First-principles data

compound & case & functional & remark & result \\
\hline
α-cristobalite SiO2(101) surface with 4.9 single silanols/nm² & etch step (*O)3SiF + MeOH(g) → (*O)2SiF(OCH3) + *OH (MeOH breaking the Si-O back bond), computational cell spanning 1.63 nm² in the surface plane & transition-state theory on r2SCAN+rVV10 & this method missed its lab check on barriers; a higher saddle may lie on the way & log10 of the rate of crossing the barrier in s⁻¹ (from the gas at 1 Torr, per free site, 250 °C) -5.7; log10 of the rate of crossing the barrier in s⁻¹ (from the gas at 1 Torr, per free site, 600 °C) -2.7; log10 of the rate constant of crossing the barrier in s⁻¹ (from the adsorbed state, 25 °C) -12.0; log10 of the rate constant of crossing the barrier in s⁻¹ (from the adsorbed state, 250 °C) -1.6; log10 of the rate constant of crossing the barrier in s⁻¹ (from the adsorbed state, 600 °C) 3.9 \\
Si(111) with one Cl bonded to every outermost Si atom & etch step Cl2(g) → Cl (held as an anion, near the surface but with no covalent bond to it) + Cl (on its neighbour Si and a further Si), with the surface's Si-Si parted (the first reaction of Cl2 near the Si-Si back bond of (*Si)3SiCl), simulation cell with a 1.15 nm² cross-section parallel to the surface & transition-state theory on HSE06-D3(BJ)//r2SCAN+rVV10 with a CCSD(T) cluster correction & r2SCAN+rVV10 missed its lab check on barriers; another bond may react more easily & log10 of the rate of crossing the barrier in s⁻¹ (from the gas at 1 Torr, per free site, 25 °C) -30.1; log10 of the rate of crossing the barrier in s⁻¹ (from the gas at 1 Torr, per free site, 250 °C) -16.1; log10 of the rate of crossing the barrier in s⁻¹ (from the gas at 1 Torr, per free site, 600 °C) -8.5; log10 of the rate constant of crossing the barrier in s⁻¹ (from the adsorbed state, 25 °C) -22.7 \\